Simulation summary

Compound, Space group, Case, Theory, Remark, Result
Sr2Ga3Al5, P2, at a pressure of 4 GPa, DFT-r2SCAN, -, DOS within ~0.2 eV of EF 0.210 states/eV per atom
Cd4SeTe3, R3m, at a pressure of 6 GPa, PET-OMat-S+D3(BJ) (machine-learned potential), -, volume 30 Å³/atom
Li2MnCoAs2, P-4m2, +2.4% biaxial strain in the (001) plane, DFT-PBE, doubtful, volume 16 Å³/atom
Nb2CS, Pmc2_1, at a pressure of 4.5 GPa, DFT-PBEsol, -, volume 14 Å³/atom